DFT results

Task: estimate the HISS result for WCu4 in #166.
Answer: atomic volume 13 Å^3/atom

Task: estimate the HSE06 result for Sn3C in #166.
Answer: atomic volume 23 Å^3/atom

Task: estimate the MACE-MPA-0 (machine-learned potential) result for Rb3Au2I in #71.
Answer: atomic volume 46 Å^3/atom

Task: estimate the r2SCAN result for TaTiWMo in #216.
Answer: atomic volume 16 Å^3/atom